DFT results

Crystal, Symmetry, System, Method, Remark, Result
WO₃, "P2₁/c, monoclinic", substitutional Ti impurity at the W site, r2SCAN, this charge state isn't settled, "shortest Ti–O bond length, q = +2 1.78 Å; titanium displacement from the lattice site in the +2 charge state 0.62 Å; shortest Ti–O bond length, q = +1 1.80 Å; titanium displacement from the lattice site in the +1 charge state 0.47 Å; shortest Ti–O bond length, q = -2 1.77 Å; titanium displacement from the lattice site in the -2 charge state 0.06 Å"
MgO, -, Ti in an interstitial position, DD-RSH-CAM, -, "shortest Ti–O bond length, q = +3 1.92 Å; shortest Ti–O bond length, q = +2 1.84 Å; shortest Ti–O bond length, q = +1 1.97 Å; shortest Ti–O bond length, q = 0 1.76 Å"
α-Al2O3, R-3c, interstitial Ti, HSE06, -, "shortest Ti–O bond length, q = +2 2.02 Å; shortest Ti–O bond length, q = +1 2.07 Å; shortest Ti–O bond length, q = 0 2.14 Å"
HfZrO₄, "P2₁, monoclinic", "Ti in an interstitial position, alloy with an ordered atomic arrangement", r2SCAN, this charge state isn't settled, "shortest Ti–O bond length, q = +4 1.90 Å; shortest Ti–O bond length, q = +3 1.92 Å; shortest Ti–O bond length, q = +2 1.94 Å; shortest Ti–O bond length, q = +1 1.95 Å; shortest Ti–O bond length, q = 0 2.03 Å"